According to HSE06 hybrid DFT, MgCdPbHgSe4 [I-4] (remark: doubtful: the cell and its end members may not have kept one structure) has an energy relative to the composition-weighted average of MgCd2HgSe4 and MgPb2HgSe4 in their I-42m forms of 5.247 meV/atom.